r²SCAN+rVV10 predicts that the (301) Ba12Ga3O4 surface (space group Im-3) has a surface energy of 0.56 J/m².
r²SCAN predicts that the (010) surface of WIr2 (space group Pnma) has a surface energy of 3.06 J/m².
r²SCAN+rVV10 predicts that the (01-12) Cs6SeI4 surface (space group R-3c) has a surface energy of 0.20 J/m².
r²SCAN predicts that the (211) surface of Al2GeTe (space group I-42d) has a surface energy of 0.74 J/m².